BaO₄Br₂ (Ccce) | vdW-DF-C09 | theoretical band gap: 1.07 eV
BiTaNa₂O₆ (R3) | r²SCAN | volume: 12.4 Å³/atom
Tl₄GeBi₂S (I4̄2m) | r²SCAN+D3(BJ)-ATM | density of states within about 0.2 eV of the Fermi level: 0.171 states/eV per atom
AlNiRuMn (F4̄3m) | SCAN+rVV10 | density of states within about 0.2 eV of the Fermi level: 0.478 states/eV per atom | mean Fermi velocity: 1.713 10⁵ m/s | spin polarisation near the Fermi level: 83.25 % | largest spin moment on one atom: 3.413 μB